Simulation summary

Formula & Case & Method & Remark & Result \\
\hline
F on O's site in amorphous In-Zn oxide (In:Zn = 2:1) & at an O site originally bonded to In at 2.05 Å, In at 2.11 Å, In at 2.13 Å, Fermi level at the conduction band minimum, against ½F2 and ½O2 & hybrid DFT (HSE06) & a learned potential made the glass; not checked against measurements; one site in one model; includes a lasting rearrangement of the glass & formation energy at charge +1 -1.34 eV \\
interstitial O in amorphous In-Ga oxide (In:Ga = 1:5) & at a site where it rests at charge 0 as a peroxide ion, with O bonded to Ga at 1.86 Å, Ga at 2.35 Å, and O bonded to Ga at 2.04 Å, Ga at 2.19 Å, In at 2.32 Å, Fermi level at the conduction band minimum, against ½O2 & DD-PBE0 & a learned potential made the glass; not checked against measurements, and a related check on crystals missed; one site in one model; includes a lasting rearrangement of the glass & formation energy at charge 0 0.85 eV; formation energy at charge -2 -2.91 eV \\